Simulation summary

An O atom (neighbours Ga at 1.84 Å (which has 4 O), Zn at 1.87 Å (3 O), Zn at 1.94 Å (4 O); 2.41 Å from the defect) at an O vacancy (charge +2; the missing O was bonded to 1 Ga and 3 Zn; nearest metals Zn at 2.1 Å, Zn at 2.2 Å, Zn at 2.3 Å, Ga at 2.4 Å and Zn at 3.5 Å) in Ga-Zn-O in the amorphous phase (Ga:Zn at. ratio 1:5) (1 eV broadening, energy scale calibrated to ZnO's measured peak) was studied in r2SCAN with half a core hole (remark: not checked against measurements; a learned potential made the glass; includes a lasting rearrangement of the glass), where its O K-edge absorption intensity at the top of peak 1 of 2 (as a cross section) equals 1.10 Mb and its O K-edge XAS intensity at the top of peak 2 of 2 (as a cross section) equals 0.44 Mb.